Simulation summary

Crystal  Case  Method  Remark  VBM relative to the vacuum level above [eV]  Conduction band minimum relative to the top vacuum level [eV]
a 4-layer stack of MoSe2 in AbA BcB CbC AcA stacking  sites lettered from the bottom, anions in capitals  optB86b-vdW  not checked against measurements  -5.165  -4.202